First-principles data

rhombohedral Hg1 Mg1 S2 (R3m)
functional: GLLB-SC
hole mass (harmonic mean over directions): 0.409 m_e

orthorhombic barium indate (Ima2)
functional: LAK
remark: doubtful
hole mass (harmonic mean over directions): 0.748 m_e

orthorhombic Ge1 O6 Si2 (C222)
functional: vdW-DF2
remark: doubtful
hole mass (harmonic mean over directions): 3.040 m_e

rhombohedral Ge1 Si9 (R3m), ε_[1-100] = -1%, uniaxial
functional: PBE
hole mass (harmonic mean over directions): 0.206 m_e
energy relative to the unstrained cell: 1.046 meV/atom
uniaxial stress, positive in tension: -1.577 GPa

trigonal Ga2 Ge1 S7 Sb2 (P3m1)
functional: r²SCAN+rVV10
hole mass (harmonic mean over directions): 0.630 m_e

MgGeO3 (C2/m)
functional: optB88-vdW
hole mass (harmonic mean over directions): 3.008 m_e

triclinic H2 O3 Te1 (P1)
functional: AM05
hole mass (harmonic mean over directions): 2.520 m_e

tetragonal Ba1 O9 Sn3 Sr2 (P4/mmm)
functional: r²SCAN+rVV10
remark: doubtful
hole mass (harmonic mean over directions): 1.471 m_e

orthorhombic Ge1 Se2 Sn1 (Pmn2$_1$)
functional: PBE
hole mass (harmonic mean over directions): 0.221 m_e

rhombohedral As4 In5 P1 (R3m)
functional: r2SCAN
remark: doubtful: the gap is so narrow that the bands may be inverted
hole mass (harmonic mean over directions): 0.054 m_e

monoclinic Ge2 S1 Te1 (Cm)
functional: PBEsol
remark: doubtful
hole mass (harmonic mean over directions): 0.071 m_e

hexagonal Al1 B1 Ba1 F2 O3 (P-62c), ε_[0001] = +1.5%, uniaxial
functional: PBEsol
remark: doubtful
hole mass (harmonic mean over directions): 4.107 m_e